gaseous SiCl(OSiH3), name: chloro(siloxo)silicon by binary-encounter-Bethe (BEB) theory on G0W0 levels//ωB97X-D3(BJ) (remark: this method missed its lab check) -> σ_max (total electron-impact ionization) 12.3 Å²
gaseous SiMe2(iPr), name: isopropyldimethylsilicon by binary-encounter-Bethe (BEB) theory on G0W0 levels//ωB97X-D3(BJ) (remark: this method missed its lab check) -> σ_max (total electron-impact ionization) 19.5 Å²
gaseous MeOCH2CH2OMe, name: 1,2-dimethoxyethane by binary-encounter-Bethe (BEB) theory on G0W0 levels//ωB97X-D3(BJ) (remark: this method missed its lab check) -> σ_max (total electron-impact ionization) 15.0 Å²
gaseous SnMe3(CH2tBu), name: trimethyl(neopentyl)tin by binary-encounter-Bethe (BEB) theory on G0W0 levels//ωB97X-D3(BJ) (remark: this method missed its lab check) -> σ_max (total electron-impact ionization) 29.1 Å²
gaseous Si(tBu)F2, name: (tert-butyl)difluorosilicon by binary-encounter-Bethe (BEB) theory on G0W0 levels//ωB97X-D3(BJ) (remark: this method missed its lab check) -> σ_max (total electron-impact ionization) 16.2 Å²
gaseous IrS3, name: iridium trisulfide by binary-encounter-Bethe (BEB) theory on G0W0 levels//ωB97X-D3(BJ) (remark: not checked against measurements; spin-contaminated) -> σ_max (total electron-impact ionization) 17.4 Å², E(σ_max) for electron-impact ionization 64 eV
gaseous TaMeCl, name: chloro(methyl)tantalum by binary-encounter-Bethe (BEB) theory on G0W0 levels//ωB97X-D3(BJ) (remark: not checked against measurements; a ground state's spin is unsure) -> σ_max (total electron-impact ionization) 13.3 Å², E(σ_max) for electron-impact ionization 63 eV
gaseous TeCl(SMe), name: chloro(methanethiolato)tellurium by binary-encounter-Bethe (BEB) theory on G0W0 levels//ωB97X-D3(BJ) (remark: this method missed its lab check) -> σ_max (total electron-impact ionization) 16.1 Å²
gaseous Ga(CH2SiMe3)Cl2, name: dichloro(trimethylsilylmethyl)gallium by binary-encounter-Bethe (BEB) theory on G0W0 levels//ωB97X-D3(BJ) (remark: this method missed its lab check) -> σ_max (total electron-impact ionization) 25.1 Å²
gaseous InMe2(CH2tBu), name: dimethyl(neopentyl)indium by binary-encounter-Bethe (BEB) theory on Hartree-Fock orbitals with an ωB97M-V threshold (remark: this method missed its lab check) -> σ_max (total electron-impact ionization) 23.5 Å²
gaseous SnCl3(NH2), name: amidotrichlorotin by binary-encounter-Bethe (BEB) theory on Hartree-Fock orbitals with an ωB97M-V threshold (remark: this method missed its lab check) -> σ_max (total electron-impact ionization) 14.4 Å²
gaseous MoCl4(OiPr), name: tetrachloro(isopropoxo)molybdenum by binary-encounter-Bethe (BEB) theory on G0W0 levels//ωB97X-D3(BJ) (remark: not checked against measurements) -> σ_max (total electron-impact ionization) 28.8 Å², E(σ_max) for electron-impact ionization 72 eV